Calculated properties

When a tetragonal KNbO3(001) thin film (space group P4mm) with iron (001) top and bottom electrodes shorted together (t_FE = 17 cation layers, KO-terminated, BCC Fe strained to the ferroelectric's lattice, sharp interfaces, single domain) is calculated with r2SCAN+rVV10 (remark: not checked against measurements; carriers spilled into the film in r2SCAN+rVV10, so barriers and fields reflect a pinned band edge, not the interface), the OOP polarization at E = 0 for the atomic configuration at the center of the film is 23.6 μC cm⁻².
When a metal-ferroelectric-metal stack of (111)-oriented Pca2_1 ZrO2 and Ag(111) electrodes at zero bias (6 cation monolayers, single-domain state, abrupt contacts to face-centred cubic Ag strained onto the film, P defined relative to centrosymmetric cubic fluorite) is calculated with r2SCAN+rVV10 (remark: not checked against measurements; the electrode is strained by up to 6.2%), the P_⊥ (E = 0, mid-film structure, vs. cubic fluorite) is 26.0 μC cm⁻², the electric displacement D at the film center is 24.5 μC cm⁻² and the out-of-plane strain ε_zz in the middle of the film (vs. bulk at the same in-plane lattice constants) is 0.2 %.
When a zero-bias junction of FE Hf0.5Zr0.5O2(001) (Pca2_1) with O-terminated RuO2(100) on both sides (6 cation planes thick, ordered alloy, rutile RuO2 strained to fit the film, abrupt single-domain model, polarization counted from cubic fluorite, polarity named as it started) is calculated with r2SCAN+rVV10 (remark: not checked against measurements; rough, as the film has no bulk-like middle; the film distorted out of its phase), the P_⊥ (E = 0, mid-film structure, vs. cubic fluorite) is 10.5 μC cm⁻² and the out-of-plane strain ε_zz in the middle of the film (vs. bulk at the same in-plane lattice constants) is 1.3 %.
When a (001)-oriented ferroelectric PbZr0.5Ti0.5O3 film (P4mm) sandwiched between short-circuited TiN(001) electrodes (16 cation planes thick, ending in (Zr,Ti)O2 below and PbO above, ordered alloy, rock-salt TiN strained to fit the film, abrupt single-domain model, polarized away from the top interface) is calculated with r2SCAN+rVV10 (remark: not checked against measurements; the electrode is strained by up to 5.5%; carriers spilled into the film in r2SCAN+rVV10, so barriers and fields reflect a pinned band edge, not the interface), the OOP polarization at E = 0 for the atomic configuration at the center of the film is 81.1 μC cm⁻².
When the Ru/o-HfO2/Ru stack in short circuit ((111)-oriented Pca2_1 film, (0001)-oriented metal) (6 cation planes thick, hcp Ru strained to fit the film, abrupt single-domain model, polarization counted from cubic fluorite, with 1 O removed for each outermost cation at its top interface, polarized away from the top interface) is calculated with r2SCAN+rVV10 (remark: not checked against measurements), the P_⊥ (E = 0, mid-film structure, vs. cubic fluorite) is 36.7 μC cm⁻², the electric displacement D at the film center is 38.1 μC cm⁻², the out-of-plane strain ε_zz in the middle of the film (vs. bulk at the same in-plane lattice constants) is 0.0 % and the average out-of-plane polar cation–anion displacement in the bulk is 0.17 Å.
When a shorted capacitor of tetragonal (P4mm) BaTiO3 (001) between Pt(001) electrodes (17 cation planes thick, ending in TiO2, fcc Pt strained to fit the film, abrupt single-domain model, with Al in place of all the outermost cations at its top interface, polarized toward the top interface, reached by spontaneous reversal from the opposite polarity) is calculated with r2SCAN+rVV10 (remark: not checked against measurements; carriers spilled into the film in r2SCAN+rVV10, so barriers and fields reflect a pinned band edge, not the interface), the OOP polarization at E = 0 for the atomic configuration at the center of the film is 27.4 μC cm⁻² and the electric displacement D at the film center is 26.6 μC cm⁻².
We ran r2SCAN+rVV10 on a shorted capacitor of tetragonal (P4mm) PbZr0.5Ti0.5O3 (001) between TiC(001) electrodes (16 cation planes thick, ending in (Zr,Ti)O2 below and PbO above, ordered alloy, rock-salt TiC strained to fit the film, abrupt single-domain model, polarized toward the top interface) (remark: not checked against measurements; the electrode is strained by up to 7.7%; carriers spilled into the film in r2SCAN+rVV10, so barriers and fields reflect a pinned band edge, not the interface) and found that its OOP polarization at E = 0 for the atomic configuration at the center of the film is 75.8 μC cm⁻² and its electric displacement D at the film center is 73.8 μC cm⁻².
We ran r2SCAN+rVV10 on a polar o-phase (Pca21) Hf0.5Zr0.5O2 (001) layer between two grounded Si-terminated CoSi2 (001) contacts (8 cation planes thick, ordered alloy, fluorite-type CoSi2 strained to fit the film, abrupt single-domain model, polarization counted from cubic fluorite, with 1/2 O removed and 1/2 N added for each outermost cation at its top interface, polarized toward the top interface) (remark: not checked against measurements; the electrode is strained by up to 5.1%) and found that its P_⊥ (E = 0, mid-film structure, vs. cubic fluorite) is 58.8 μC cm⁻², its electric displacement D at the film center is 59.9 μC cm⁻² and its out-of-plane strain ε_zz in the middle of the film (vs. bulk at the same in-plane lattice constants) is -0.1 %.